First-principles data

Task: estimate the LDA result for Pb8Se3Te5 in P2/m (remark: doubtful: it includes the strain energy of another functional's geometry).
Answer: formation energy -0.4 eV/atom

Q: What does HSE12s give for Ta5Co(100) surface in C2/m, No. 12 (d_slab = 19.2 Å)?
A: The work function is 4.0 eV.

Task: estimate the r2SCAN result for In4Al3Sb7 in Cm, No. 8.
Answer: lattice constant a 19.67 Å, lattice constant b 4.525 Å and lattice constant c 11.05 Å

Q: What does BEEF-vdW give for BaCaP2 in P-6m2, No. 187?
A: The volume is 29 Å³/atom.

Q: What does r2SCAN+D3(BJ) give for RbNa5As2(010) surface in Immm, No. 71 (d_slab = 13.4 Å)?
A: The ionization energy is 2.7 eV.

Task: estimate the PBEsol+SOC result for the (100) surface plane of cobalt monosilicide (CoSi) in Pnma, No. 62 (d_slab = 10.6 Å) (remark: doubtful: it includes the strain energy of another functional's geometry).
Answer: surface energy 3.2 J/m2

Q: What does HSE06 give for La_Ba in Ba2MgGa7 in P-4m2, No. 115 (10% La doping)?
A: The density of states within about 0.4 eV of the Fermi level is 0.234 states/eV per atom.

Q: What does PBEsol+DMFT give for Na_Cu in rhombohedral perovskite LaCuO3 (sublattice concentration 1/8)?
A: The largest lasting moment of a d shell in the paramagnet is 0.097 μB and the largest instantaneous moment of a d shell is 0.939 μB.

Q: What does MS-B86bl give for Ti_Hf (site 2 of 3) in Hf3TaN4 in Pmm2, No. 25 (sublattice concentration 1/12) (remark: doubtful: it includes the strain energy of another functional's geometry)?
A: The substitution energy is 0.1 eV.

Task: estimate the MS0 result for Zr2Nb2Fe4AsP3 in Pm, No. 6.
Answer: density of states within about 0.4 eV of the Fermi level 0.588 states/eV per atom

Q: What does PBEsol give for MgMnIn4Se8 in R3m, No. 160?
A: The formation energy is -0.6 eV/atom.

Q: What does r2SCAN give for Rh_Ir in CrIr in P-6m2, No. 187 (sublattice concentration 1/18)?
A: The density of states within about 0.4 eV of the Fermi level is 0.903 states/eV per atom.

Q: What does PBEsol give for ThCrS3(001) surface in Pnma, No. 62 (d_slab = 11.7 Å) (remark: not the ground state)?
A: The density of states within about 0.2 eV of the Fermi level is 0.303 states/eV per atom, the spin polarisation near the Fermi level is -41.77 % and the largest spin moment on one atom is 3.003 μB.

Q: What does r2SCAN give for Br_Se (site 2 of 4) in Ti3Te2Se2 in Pm, No. 6 (25% Br doping)?
A: The lattice constant a is 10.24 Å, the lattice constant b is 3.685 Å, the lattice constant c is 10.24 Å, the mean distance from the doped site to its 4 nearest neighbours is 2.732 Å and the change in volume per atom is 0.874 %.

Task: estimate the PBEsol result for the (001) surface of CoCu2 in P2/m (6.2 Å film).
Answer: work function 5.1 eV

Task: estimate the r2SCAN result for Bi_Pt in L12 TiPt3 (sublattice concentration 1/24).
Answer: density of states within about 0.4 eV of the Fermi level 0.838 states/eV per atom